With r2SCAN molecular dynamics, we obtain for one impact of a neutral 15 eV Ar atom on initially clean buckled-dimer Si(100)-p(2×2) with 13.5 F atoms added per nm² (incident along the normal, aimed at a point 0.1 Å from the highest atom, which is F, on a line that passes 0.10 Å from F 1.0 Å above the top and 1.01 Å from Si 0.2 Å below the top, slab at 0 K) (remark: not checked against measurements; the total energy wasn't well conserved; one trajectory, not a mean) an outgoing kinetic energy of the scattered argon projectile of 0.59 eV and a fraction of incident energy retained by the reflected Ar of 3.9 %.
Calculations on one impact of a neutral 50 eV Ar atom on pristine W(110) (incident at 30° from the normal, on a line that passes 1.73 Å from W at the top and 0.96 Å from W at the top, slab at 0 K) with r2SCAN molecular dynamics (remark: one trajectory, not a mean) yield an outgoing kinetic energy of the scattered argon projectile of 20.28 eV, a fraction of incident energy retained by the reflected Ar of 40.6 %, an exit angle of the scattered Ar from the surface normal of 33 deg and a deflection angle of the reflected Ar from its incoming direction of 117 deg.
With r2SCAN molecular dynamics, we obtain for one impact of a neutral 25 eV Ar atom on initially bare TiN(100), after adding 8.4 Cl per nm² (incident along the normal, aimed at a point 0.1 Å from the highest atom, which is Cl, on a line that passes 0.10 Å from Cl 2.2 Å above the top and 0.10 Å from Ti at the top, slab at 0 K) (remark: not checked against measurements; one trajectory, not a mean) an outgoing kinetic energy of the scattered argon projectile of 1.78 eV, a fraction of incident energy retained by the reflected Ar of 7.1 %, an exit angle of the scattered Ar from the surface normal of 32 deg and a deflection angle of the reflected Ar from its incoming direction of 148 deg.